DFT results

With DFT (PBEsol), we obtain for Tl2BrCl (space group P4/mmm, #123) a lowest optical phonon at the zone centre (negative if imaginary) of 13.25 cm⁻¹, a mean electronic relative permittivity of 6.264 and a long-wavelength refractive index (mean over directions) of 2.503. With MACE-MPA-0 (machine-learned potential), we obtain for the Co-Cu compound Co2Cu (space group P-3m1, #164) (biaxially strained by +1% in the (0001) plane) an energy relative to the unstrained cell of 2.734 meV/atom and a mean in-plane stress, positive in tension of 3.784 GPa. With DFT (PBEsol), we obtain for Hf4CN2 (space group Cmme, #67) (biaxially strained by +0.8% in the (001) plane) a density of states within about 0.4 eV of the Fermi level of 0.463 states/eV per atom, an energy relative to the unstrained cell of 2.067 meV/atom and a mean in-plane stress, positive in tension of 3.142 GPa. With HSE06@PBE, we obtain for WMoTe4 (tungsten molybdenum telluride) (space group P-6m2, #187) (biaxially strained by +3% in the (0001) plane) a calculated band gap of 0.94 eV. Calculations on PbSb2O6-type calcium metaantimonate (biaxially strained by +0.8% in the (10-10) plane) with HSEsol yield a calculated smallest direct gap of 4.714 eV. Calculations on Al3PAs2 (space group Cm, #8) with DFT (PBEsol) yield a volume of 22.1 Å³/atom. Calculations on SiO2 (space group I-4) (+1.5% biaxial strain in the (110) plane, other dimensions held) with PET-OMAD-S (machine-learned potential) yield an energy relative to the unstrained cell of 1.270 meV/atom and a mean in-plane stress, positive in tension of 0.855 GPa. Calculations on HfGeO4 (hafnium germanate) (space group Cmmm, #65) (in the TiGeO4 lattice) with HSEsol yield a calculated band gap of 3.58 eV.